{"compound": "otherwise saturated Cl/Si(001)-(2×1) surface", "system": "reaction BCl3(g) → BCl2* + Cl* (dissociative adsorption) at the two atoms of one dimer (bare Si and bare Si), simulation cell of area 2.36 nm²", "method": "HSE06-D3(BJ)//r2SCAN+rVV10 with a ωB97M-V cluster correction", "remark": "not checked against measurements", "ΔE_ads of the pre-reaction complex (negative when bound) [eV]": -0.37, "E_rxn of the product vs. separated reactants [eV]": -2.33}